Calculated properties

Q: What does DFT (LDA) give for NTi$_{6}$Y$_{2}$ (space group P$\bar{3}$m1) (remark: doubtful: it includes the strain energy of another functional's geometry)?
A: The formation energy is -0.36 eV per atom.

Q: What does vdW-DF3-opt1 give for Se$_{2}$SnTe$_{2}$Zr (space group P$\bar{3}$m1) (remark: doubtful: it includes the strain energy of another functional's geometry)?
A: The formation energy is -0.71 eV per atom.